When OSr₂Te (Cmcm) is calculated with HISS, the calculated widest gap near the Fermi level is 2.641 eV and the calculated gap between filled and empty levels is 2.641 eV. We ran DFT (r2SCAN) on AgPbPr (P6₃mc) (remark: not the ground state) and found that its magnetic moment is 0.73 μB/atom. We ran DFT-PBEsol on Ga₂InO₆Sc (Imm2) and found that its volume is 11.3 Å³/atom. When substitutional Cd on the Al site (CdAl) in AlO₆Y₃ (Cmc2₁) (1/4 substitution) is calculated with r2SCAN+rVV10, the net spin moment of the cell is 1 μB and the largest spin moment on one atom is 0.503 μB.